Simulation summary

Crystal & System & Theory & Remark & ¹⁷O C_Q [MHz] \\
\hline
amorphous InGaZnO4 & O atom (bonded to 2 In and 1 Ga; 2.79 Å from the defect) at an O vacancy (charge 0; the missing O was bonded to 2 Ga and 1 Zn; nearest metals Ga at 1.4 Å, Ga at 1.5 Å, Zn at 2.8 Å, In at 2.9 Å and In at 3.4 Å) & HSE06 on r2SCAN geometries & such values missed their lab check; a learned potential made the glass; includes a lasting rearrangement of the glass & 5.18 \\